DFT-r2SCAN predicts that monoclinic Nb₆SiC₃ (space group P2₁/m, #11) has a spectral width of the hyperbolic region of 0.00 eV, a chroma √(a*² + b*²) of 4, a color coordinate L* of 78, a CIELAB a* of -1, a colour coordinate b* of 4 and a minimum plasma frequency over polarization directions of 2.05 eV.
DFT-r2SCAN predicts that D03 Fe₃Ga (space group Fm-3m, #225) has a spectral width of the hyperbolic region of 0.00 eV, a chroma √(a*² + b*²) of 6, a color coordinate L* of 79.7, a CIELAB a* of -1, a colour coordinate b* of 6 and a minimum plasma frequency over polarization directions of 6.48 eV.
DFT-r2SCAN gives monoclinic Sr₃Pt₃Si (space group C2/m, #12) a spectral width of the hyperbolic region of 0.00 eV, a chroma √(a*² + b*²) of 4, a color coordinate L* of 69, a CIELAB a* of 4, a colour coordinate b* of -2 and a minimum plasma frequency over polarization directions of 1.64 eV.
DFT-r2SCAN predicts that tetragonal YZr₄N₄ (space group I4/m, #87) has a spectral width of the hyperbolic region of 0.00 eV, a chroma √(a*² + b*²) of 11, a color coordinate L* of 83, a CIELAB a* of -5, a colour coordinate b* of 10 and a minimum plasma frequency over polarization directions of 3.73 eV.
r2SCAN+D4 gives TiW5 (space group Cmmm) a spectral width of the hyperbolic region of 0.00 eV, a chroma √(a*² + b*²) of 3, a color coordinate L* of 79, a CIELAB a* of 1, a colour coordinate b* of 3 and a minimum plasma frequency over polarization directions of 6.15 eV.
DFT-r2SCAN predicts that monoclinic Nd₃NiTe (space group P2₁/m, #11) has a spectral width of the hyperbolic region of 0.00 eV, a chroma √(a*² + b*²) of 6, a color coordinate L* of 75, a CIELAB a* of 0.00, a colour coordinate b* of 6 and a minimum plasma frequency over polarization directions of 1.55 eV.
r2SCAN+rVV10 gives tetragonal La₄Sb₂Te (space group I-42d, #122) a spectral width of the hyperbolic region of 0.00 eV, a chroma √(a*² + b*²) of 10, a color coordinate L* of 57, a CIELAB a* of 0.00, a colour coordinate b* of -10 and a minimum plasma frequency over polarization directions of 1.82 eV.
DFT-r2SCAN predicts that monoclinic Ca₈Fe₃N₈ (space group C2/m, #12) has a spectral width of the hyperbolic region of 0.00 eV, a chroma √(a*² + b*²) of 10, a color coordinate L* of 55, a CIELAB a* of 0.00, a colour coordinate b* of -10 and a fraction of incident solar radiation absorbed by a flat surface of 76 %.